formula & space group & system & method & remark & result & measured \\
\hline
rock-salt lead selenide & Fm$\bar{3}$m & biaxially strained by +2% in the (111) plane, cell otherwise fixed & DFT-PBEsol & without LO-TO splitting & highest zone-center phonon 41 cm-1 & unstrained PbSe (NaCl type, Fm-3m): zone-centre TO phonon 44 cm⁻¹ (77 K) \\
zinc-blende GaAs & F-43m & -1.6% biaxial strain in the (001) plane & DFT-PBE & - & energy relative to the unstrained cell 4.437 meV/atom; mean in-plane stress, positive in tension -1.807 GPa & - \\
LiH$_2$N & P4$_2$/ncm & - & PBE+D3(BJ) & - & static dielectric constant 6 & - \\
Cu$_3$PTe$_4$ & I$\bar{4}$2m & - & MACE-MPA-0 (machine-learned potential) & - & lowest optical phonon at the zone centre (negative if imaginary) 54.53 cm⁻¹ & - \\
TiSn$_2$S$_6$ & P$\bar{3}$m1 & biaxial ε$_∥$ = -2.4%, (0001) plane & PBE+D3(BJ) & - & lattice constant a 3.492 Å; lattice constant c 17.43 Å; density 4.307 g/cm³; mean distance to the nearest neighbour 2.504 Å; shortest distance from Ti to its first shell of neighbours 2.440 Å; longest distance from Ti to its first shell of neighbours 2.440 Å & - \\
CdTiCl$_6$ & - & sheet, biaxial in-plane strain ε = +2.4% & DFT-PBEsol & - & lowest optical phonon at the zone centre (negative if imaginary) 39.28 cm⁻¹ & - \\
NbSSe & - & sheet & rSCAN & doubtful & work function 6.0 eV & - \\
ordered Sn$_{0.5}$Ge$_{0.25}$Si$_{0.25}$O$_2$ & I$\bar{4}$ & - & DFT-PBEsol & - & shear modulus (Hill average) 57.43 GPa; elastic constant C11 363.6 GPa; elastic constant C12 201.7 GPa; elastic constant C13 132.6 GPa; elastic constant C33 221.2 GPa & - \\
HfTa$_2$W$_2$Cr & C2/m & - & DFT-PBEsol & - & volume 17 Å³/atom & - \\
CoPt2NiSi4 & Pm & -2% biaxial strain in the (010) plane & TPSS & - & theoretical band gap 0.0 eV & - \\
LaCoO3 & Imma & -4.5% biaxial strain in the (010) plane, other dimensions held & CHGNet 0.3.0 (machine-learned potential) & - & energy relative to the unstrained cell 33.85 meV/atom; mean in-plane stress, positive in tension -13.33 GPa & - \\
perovskite cesium cadmium fluoride & - & +2.4% uniaxial deformation along [001] & DFT (r2SCAN) & - & volume 18 Å³/atom & - \\
Co$_2$NiSi$_6$ & I4/mmm & -2% uniaxial deformation along [110] & DFT-PBE & - & mean transverse strain 0.766 % & - \\
AgMgAuSn & F$\bar{4}$3m & at 3 GPa & DFT-PBE & - & density of states within about 0.2 eV of the Fermi level 0.297 states/eV per atom; mean Fermi velocity 8.785 10⁵ m/s & - \\
ordered PbS$_{0.4}$Se$_{0.4}$Te$_{0.2}$ & I4mm & I4mm site ordering, fraction of unlike pairs = 40% & DFT-PBEsol & - & energy relative to the I4mm order with 60% unlike pairs 4.252 meV/atom & - \\
Ag$_4$PdNiSn$_2$ & Pm & biaxial ε$_∥$ = +2%, (001) plane & MACE-MPA-0 (machine-learned potential) & - & energy relative to the unstrained cell 4.570 meV/atom; mean in-plane stress, positive in tension 2.081 GPa & - \\